With GW (G₀W₀@HSE06), we obtain for Li3TbTe3 [R-3, No. 148] (remark: 4f levels left out) a theoretical energy gap of 3.26 eV. With HSE06, we obtain for AgAl3As2Te2 [P-4m2, No. 115] a theoretical energy gap of 1.56 eV. With HSE06, we obtain for SiSeS [P21/c] a theoretical energy gap of 3.70 eV. Calculations on double perovskite Sr2InOsO6 with HSE06 yield a theoretical energy gap of 2.50 eV. Calculations on Mg2SnGeN4 [Pc, No. 7] with an optimally tuned hybrid with spin-orbit coupling yield a theoretical energy gap of 3.44 eV. With r2SCAN, we obtain for Tc3Rh [P63/mmc, No. 194] a theoretical energy gap of 0.00 eV. With HSE06, we obtain for YCuSeS [P3m1, No. 156] a theoretical energy gap of 2.20 eV. Calculations on ZnGa2SiP4 [I-42m, No. 121] with HSE06 yield a theoretical energy gap of 2.15 eV. Calculations on WFe15 [Pm-3m] with r2SCAN yield a theoretical energy gap of 0.00 eV. Calculations on ilmenite-type MgTiO3 with HSE06 yield a theoretical energy gap of 5.31 eV. Measurements on it find a band gap of 3.7 eV (geikielite). Calculations on Ba4Si3O10 [Cmce] with r2SCANh yield a theoretical energy gap of 5.53 eV. With r2SCAN, we obtain for ThZn3 [P63/mmc, No. 194] a theoretical energy gap of 0.00 eV. With HSE06, we obtain for cubic antiperovskite Na3OI a theoretical energy gap of 3.48 eV. Calculations on CaTi2SnO6 [Amm2, No. 38] with HSE06 yield a theoretical energy gap of 2.87 eV. Calculations on Ag2I3Br [P21/m] with rev-vdW-DF2 yield a theoretical energy gap of 0.31 eV. Calculations on AgCuCdSiTe4 [I-4] with HSE06 yield a theoretical energy gap of 1.17 eV. With HSE06, we obtain for Mg3Al2Se6 [R-3m, No. 166] a theoretical energy gap of 2.18 eV. With HSE06, we obtain for GaSbO4 [Cmmm, No. 65] a theoretical energy gap of 3.05 eV. With HSE06, we obtain for RbLiTe [P4/nmm, No. 129] a theoretical energy gap of 3.16 eV. With r2SCAN, we obtain for Ca2Ga7Ge [P4mm, No. 99] a theoretical energy gap of 0.00 eV. With G0W0 with spin-orbit coupling, we obtain for alacranite (As8S9) [P2/c] a theoretical energy gap of 2.84 eV. Calculations on PdP2 [C2/c, No. 15] with HSE06 yield a theoretical energy gap of 1.01 eV. In experiments on it, the band gap is 0.65 eV. Calculations on CsNa3P4O12·4H2O [Imm2, No. 44] with r2SCAN+rVV10 yield a theoretical energy gap of 5.86 eV. Calculations on Mg2CdTe3 [Cc] with HSE06 yield a theoretical energy gap of 2.65 eV.